DFT results

Calculations on LaAgGa2Al (Imm2) with GGA-PBEsol yield a density of states within about 0.2 eV of the Fermi energy of 0.258 states/eV per atom, a Hill shear modulus of 42.19 GPa, a Hill Young's modulus EH of 108.5 GPa, a Drude ħω_p (rms average over x, y and z) of 3.910 eV, a (ρλ)_avg over directions of 23.04 10⁻¹⁶ Ω m² and a Poisson's ratio (Hill) of 0.285.
With r²SCAN, we obtain for GaAl3P4 (P3m1) (on the lattice of GaAl3As4) a static dielectric constant of 10.9.